Ag5PS4 (Cmc21) by SevenNet-0 (machine-learned potential) → θD from elastic constants 141.3 K
Na6SiTe(11-20) surface (P-6m2, No. 187), 10.6 Å film by LDA → conduction band minimum below the vacuum level 2.69 eV
Mg4AsBr5 (P-62m) by PET-OMAD-S+D3(BJ) (machine-learned potential) → bulk modulus B 32 GPa
ordered Sn0.5Ge0.5(10-10) surface (P-3m1, No. 164), 3.8 Å film, hydrogen-capped by PET-MAD-S 1.6 (machine-learned potential) → γ (relative to bulk and molecular H2) 0.365 J/m^2